{"compound": "Sb(N3)3", "space_group": "P-1", "method": "r²SCAN+rVV10", "ρ [g/cc]": 2.92, "formation energy with respect to competing phases [meV per atom]": 606, "cohesive energy of the solid [eV per atom]": 4.02}
{"compound": "Pa2GeSe", "space_group": "I41/amd", "method": "r²SCAN+rVV10", "ρ [g/cc]": 10.59, "formation energy with respect to competing phases [meV per atom]": 5, "cohesive energy of the solid [eV per atom]": 6.10, "total density of states (TDOS) at EF [per eV per atom]": 0.79}
{"compound": "Mn₈Pd₁₅Ge₈H", "space_group": "F4̄3m, cubic", "method": "r²SCAN", "ρ [g/cc]": 9.28, "formation energy with respect to competing phases [meV per atom]": 71, "cohesive energy of the solid [eV per atom]": 4.16, "total density of states (TDOS) at EF [per eV per atom]": 0.41}
{"compound": "aluminium nitride (AlN)", "space_group": "F4̄3m, cubic", "method": "r²SCAN", "ρ [g/cc]": 3.26, "formation energy with respect to competing phases [meV per atom]": 24, "cohesive energy of the solid [eV per atom]": 5.80, "observed": "AlN (P63mc): density 3.23 g/cm³ (298 K), cohesive energy 266.96 kcal/mol (enthalpy of atomisation at 298.15 K)"}